Calculated properties

Within HSE06 on r2SCAN geometries, a Ga atom (neighbours O at 1.84, 1.91 and 1.96 Å; nearest metal Zn at 2.84 Å; 1.71 Å from the defect) with the most spin in its sphere at an O vacancy (charge +1; the missing O was bonded to 1 In and 2 Ga; nearest metals Ga at 1.7 Å, In at 2.7 Å, Ga at 2.9 Å, Ga at 3.0 Å and Zn at 3.1 Å) in a-InGaZnO (In:Ga:Zn = 1:2:1) (remark: not checked against measurements; a learned potential made the glass; this method's Ga and In couplings were 30 to 70% too small in two measured radicals; the isotropic part lacks core polarization; this form is never the stable one in HSE06) is found to have an isotropic ⁶⁹Ga hyperfine coupling of 3675 MHz, a principal ⁶⁹Ga hyperfine value (smallest in size) of 3593 MHz, a principal ⁶⁹Ga hyperfine value (middle in size) of 3594 MHz and a principal ⁶⁹Ga hyperfine value (largest in size) of 3839 MHz.
A Ga atom (neighbours O at 1.91, 1.92, 1.95, 2.02 and 2.06 Å; nearest metal Ga at 2.96 Å; 5.12 Å from the defect) at an O vacancy (charge +1; the missing O was bonded to 4 Ga; nearest metals Ga at 1.9 Å, Ga at 2.2 Å, Ga at 2.3 Å, Ga at 2.4 Å and Ga at 3.5 Å) in amorphous In-Ga-O with In:Ga = 1:5 was studied in r²SCAN (remark: not checked against measurements; a learned potential made the glass; it may ionize in a larger cell; this method's Ga and In couplings were 30 to 70% too small in two measured radicals; the isotropic part lacks core polarization; this form is never the stable one in HSE06), where its isotropic ⁶⁹Ga hyperfine coupling equals 138 MHz, its principal ⁶⁹Ga hyperfine value (smallest in size) equals 135 MHz, its principal ⁶⁹Ga hyperfine value (middle in size) equals 136 MHz and its principal ⁶⁹Ga hyperfine value (largest in size) equals 142 MHz.
A Ga atom (neighbours O at 1.78, 1.83 and 1.87 Å; nearest metal Ga at 2.83 Å; 2.29 Å from the defect) at an O vacancy holding one H (charge 0; as H on metal; the missing O was bonded to 2 Ga and 1 Zn; nearest metals Zn at 1.9 Å, Ga at 1.9 Å, Ga at 2.3 Å, Zn at 3.3 Å and Ga at 3.3 Å) in amorphous Ga-Zn-O with Ga:Zn = 1:1 was studied in r²SCAN (remark: not checked against measurements; a learned potential made the glass; this method's Ga and In couplings were 30 to 70% too small in two measured radicals; the isotropic part lacks core polarization; this form is never the stable one in HSE06), where its isotropic ⁶⁹Ga hyperfine coupling equals 493 MHz, its principal ⁶⁹Ga hyperfine value (smallest in size) equals 444 MHz, its principal ⁶⁹Ga hyperfine value (middle in size) equals 446 MHz and its principal ⁶⁹Ga hyperfine value (largest in size) equals 590 MHz.
Within HSE06 on r2SCAN geometries, a Ga atom (neighbours O at 1.80, 1.81 and 1.85 Å; nearest metal In at 2.99 Å; 2.04 Å from the defect) at an O vacancy (charge +1; the missing O was bonded to 3 In and 1 Ga; nearest metals In at 1.8 Å, Ga at 2.0 Å, In at 2.5 Å, In at 2.6 Å and Zn at 3.2 Å) in low-density amorphous structure of InGaZnO4 at 5.53 grams per cubic centimetre (remark: not checked against measurements; a learned potential made the glass; this method's Ga and In couplings were 30 to 70% too small in two measured radicals; the isotropic part lacks core polarization; this form is never the stable one in HSE06) is found to have an isotropic ⁶⁹Ga hyperfine coupling of 593 MHz, a principal ⁶⁹Ga hyperfine value (smallest in size) of 547 MHz, a principal ⁶⁹Ga hyperfine value (middle in size) of 551 MHz and a principal ⁶⁹Ga hyperfine value (largest in size) of 682 MHz.
A Ga atom (neighbours O at 1.84, 1.85, 1.89 and 1.91 Å; nearest metal Ga at 3.01 Å; 4.41 Å from the defect) at an O vacancy holding one H (charge 0; as H on metal; the missing O was bonded to 3 Ga; nearest metals Ga at 1.8 Å, Ga at 1.8 Å, Ga at 2.5 Å, Ga at 3.1 Å and Ga at 3.4 Å) in Ga2O3 in the amorphous state was studied in r²SCAN (remark: not checked against measurements; a learned potential made the glass; this method's Ga and In couplings were 30 to 70% too small in two measured radicals; the isotropic part lacks core polarization; this form is never the stable one in HSE06), where its isotropic ⁶⁹Ga hyperfine coupling equals 96.0 MHz, its principal ⁶⁹Ga hyperfine value (smallest in size) equals 92.0 MHz, its principal ⁶⁹Ga hyperfine value (middle in size) equals 92.0 MHz and its principal ⁶⁹Ga hyperfine value (largest in size) equals 104 MHz.
A Ga atom (neighbours O at 1.83, 1.84, 1.87 and 1.90 Å; H at 1.92 Å; nearest metal Ga at 3.06 Å; 1.92 Å from the defect) at interstitial H (charge 0; as H on metal; nearest metals Ga at 1.9 Å, Ga at 2.5 Å, In at 2.7 Å, Ga at 2.7 Å and In at 2.7 Å) in amorphous In-Ga-O with In:Ga = 1:1 was studied in r²SCAN (remark: a learned potential made the glass; this method's Ga and In couplings were 30 to 70% too small in two measured radicals; the isotropic part lacks core polarization; this form is never the stable one in HSE06), where its isotropic ⁶⁹Ga hyperfine coupling equals -189 MHz, its principal ⁶⁹Ga hyperfine value (smallest in size) equals -173 MHz, its principal ⁶⁹Ga hyperfine value (middle in size) equals -194 MHz and its principal ⁶⁹Ga hyperfine value (largest in size) equals -200 MHz.
Within r²SCAN, a Ga atom (neighbours O at 1.82, 1.83, 1.88 and 2.10 Å; H at 1.74 Å; nearest metal Ga at 2.98 Å; 1.74 Å from the defect) at an O vacancy holding two H (charge +1; as two H on metals; the missing O was bonded to 1 In, 1 Ga and 2 Zn; nearest metals In at 1.8 Å, Zn at 2.2 Å, Zn at 2.2 Å, Ga at 2.3 Å and Zn at 3.5 Å) in amorphous In-Ga-Zn oxide (In:Ga:Zn = 2:1:1) (remark: a learned potential made the glass; the structure isn't a minimum in HSE06; this method's Ga and In couplings were 30 to 70% too small in two measured radicals; the isotropic part lacks core polarization; this form is never the stable one in HSE06) is found to have an isotropic ⁶⁹Ga hyperfine coupling of -60.7 MHz, a principal ⁶⁹Ga hyperfine value (smallest in size) of -36.4 MHz, a principal ⁶⁹Ga hyperfine value (middle in size) of -71.7 MHz and a principal ⁶⁹Ga hyperfine value (largest in size) of -73.9 MHz.
Within LAK on r2SCAN geometries, the metal with the most spin at an O vacancy holding one H (charge 0; with one electron trapped on metals) in amorphous Ga-Zn-O with Ga:Zn = 1:5 (remark: not checked against measurements; a learned potential made the glass; the isotropic part lacks core polarization; such forms are almost never the stable ones; some sites may ionize in a larger cell; some sites aren't minima in HSE06) is found to have an isotropic ⁶⁹Ga hyperfine coupling (mean over 6 sites where that is Ga) of 1633 MHz, an isotropic ⁶⁹Ga hyperfine coupling (lowest of 6 sites where that is Ga) of 1056 MHz, an isotropic ⁶⁹Ga hyperfine coupling (highest of 6 sites where that is Ga) of 2250 MHz and a scatter (1σ) of the isotropic ⁶⁹Ga hyperfine coupling (over 6 sites where that is Ga) of 446 MHz.
A Ga atom (neighbours O at 1.85, 1.86 and 1.90 Å; nearest metal Zn at 2.85 Å; 3.9 Å from the defect) with the most spin in its sphere at an O vacancy holding one H (charge 0; as H on metal; the missing O was bonded to 4 Zn; nearest metals Zn at 1.7 Å, Zn at 2.0 Å, Zn at 2.3 Å, Zn at 2.7 Å and Zn at 3.2 Å) in amorphous Ga-Zn oxide (Ga:Zn = 1:2) was studied in LAK on r2SCAN geometries (remark: not checked against measurements; a learned potential made the glass; it may ionize in a larger cell; the isotropic part lacks core polarization; this form is never the stable one in HSE06), where its isotropic ⁶⁹Ga hyperfine coupling equals 2907 MHz, its principal ⁶⁹Ga hyperfine value (smallest in size) equals 2827 MHz, its principal ⁶⁹Ga hyperfine value (middle in size) equals 2829 MHz and its principal ⁶⁹Ga hyperfine value (largest in size) equals 3066 MHz.
A Ga atom (neighbours O at 1.83, 1.92, 1.92 and 2.12 Å; nearest metal In at 2.94 Å; 1.5 Å from the defect) at an O vacancy (charge +1; the missing O was bonded to 2 Ga and 1 Zn; nearest metals Ga at 1.5 Å, Ga at 1.6 Å, Zn at 3.0 Å, Zn at 3.1 Å and Zn at 3.5 Å) in amorphous In-Ga-Zn oxide (In:Ga:Zn = 1:3:6) was studied in HSE06 on r2SCAN geometries (remark: not checked against measurements; a learned potential made the glass; this method's Ga and In couplings were 30 to 70% too small in two measured radicals; the isotropic part lacks core polarization; this form is never the stable one in HSE06), where its isotropic ⁶⁹Ga hyperfine coupling equals 663 MHz, its principal ⁶⁹Ga hyperfine value (smallest in size) equals 633 MHz, its principal ⁶⁹Ga hyperfine value (middle in size) equals 635 MHz and its principal ⁶⁹Ga hyperfine value (largest in size) equals 720 MHz.
A Ga atom (neighbours O at 1.81, 1.83, 1.85 and 1.86 Å; nearest metal Zn at 2.83 Å; 2.97 Å from the defect) at interstitial H (charge 0; as H on metal; nearest metals Zn at 1.9 Å, Ga at 2.2 Å, Ga at 2.8 Å, Ga at 2.9 Å and Ga at 3.0 Å) in amorphous Ga-Zn-O with Ga:Zn = 5:1 was studied in HSE06 on r2SCAN geometries (remark: a learned potential made the glass; this method's Ga and In couplings were 30 to 70% too small in two measured radicals; the isotropic part lacks core polarization; this form is never the stable one in HSE06), where its isotropic ⁶⁹Ga hyperfine coupling equals -17.0 MHz, its principal ⁶⁹Ga hyperfine value (smallest in size) equals -15.7 MHz, its principal ⁶⁹Ga hyperfine value (middle in size) equals -17.4 MHz and its principal ⁶⁹Ga hyperfine value (largest in size) equals -17.8 MHz.
Within r²SCAN, a Ga atom (neighbours O at 1.83, 1.84, 1.90 and 1.91 Å; nearest metal Zn at 2.97 Å; 2.79 Å from the defect) at interstitial H (charge 0; as H on metal; nearest metals Zn at 1.8 Å, Ga at 1.9 Å, Ga at 2.8 Å, Ga at 2.8 Å and Zn at 3.1 Å) in a-InGaZnO (In:Ga:Zn = 1:3:2) (remark: a learned potential made the glass; this method's Ga and In couplings were 30 to 70% too small in two measured radicals; the isotropic part lacks core polarization; this form is never the stable one in HSE06) is found to have an isotropic ⁶⁹Ga hyperfine coupling of -40.4 MHz, a principal ⁶⁹Ga hyperfine value (smallest in size) of -38.8 MHz, a principal ⁶⁹Ga hyperfine value (middle in size) of -40.4 MHz and a principal ⁶⁹Ga hyperfine value (largest in size) of -42.1 MHz.
Within LAK on r2SCAN geometries, a Ga atom (neighbours O at 1.82, 1.84 and 1.88 Å; nearest metal Ga at 2.74 Å; 1.58 Å from the defect) with the most spin in its sphere at an O vacancy (charge +1; the missing O was bonded to 3 Ga; nearest metals Ga at 1.6 Å, Ga at 1.9 Å, Ga at 2.1 Å, Zn at 3.2 Å and Ga at 3.2 Å) in amorphous Ga-Zn oxide (Ga:Zn = 2:1) (remark: not checked against measurements; a learned potential made the glass; the isotropic part lacks core polarization; this form is never the stable one in HSE06) is found to have an isotropic ⁶⁹Ga hyperfine coupling of 1335 MHz, a principal ⁶⁹Ga hyperfine value (smallest in size) of 1275 MHz, a principal ⁶⁹Ga hyperfine value (middle in size) of 1279 MHz and a principal ⁶⁹Ga hyperfine value (largest in size) of 1451 MHz.
Within LAK on r2SCAN geometries, a Ga atom (neighbours O at 1.83, 1.90, 1.95 and 2.32 Å; nearest metal Zn at 2.48 Å; 1.93 Å from the defect) with the most spin in its sphere at an O vacancy (charge +1; the missing O was bonded to 1 In, 1 Ga and 2 Zn; nearest metals Ga at 1.9 Å, Zn at 2.2 Å, Zn at 2.2 Å, In at 2.4 Å and In at 3.5 Å) in a-InGaZnO (In:Ga:Zn = 3:2:1) (remark: not checked against measurements; a learned potential made the glass; it may ionize in a larger cell; the isotropic part lacks core polarization; this form is never the stable one in HSE06) is found to have an isotropic ⁶⁹Ga hyperfine coupling of 1256 MHz, a principal ⁶⁹Ga hyperfine value (smallest in size) of 1191 MHz, a principal ⁶⁹Ga hyperfine value (middle in size) of 1196 MHz and a principal ⁶⁹Ga hyperfine value (largest in size) of 1380 MHz.
Within r²SCAN, a Ga atom (neighbours O at 1.83, 1.85, 1.85 and 1.87 Å; nearest metal In at 2.86 Å; 3.19 Å from the defect) at interstitial H (charge 0; as H on metal; nearest metals Zn at 1.7 Å, Zn at 1.8 Å, Ga at 3.1 Å, Ga at 3.2 Å and Zn at 3.7 Å) in a-InGaZnO (In:Ga:Zn = 1:1:4) (remark: a learned potential made the glass; the structure isn't a minimum in HSE06; this method's Ga and In couplings were 30 to 70% too small in two measured radicals; the isotropic part lacks core polarization; this form is never the stable one in HSE06) is found to have an isotropic ⁶⁹Ga hyperfine coupling of -39.2 MHz, a principal ⁶⁹Ga hyperfine value (smallest in size) of -36.9 MHz, a principal ⁶⁹Ga hyperfine value (middle in size) of -39.9 MHz and a principal ⁶⁹Ga hyperfine value (largest in size) of -40.8 MHz.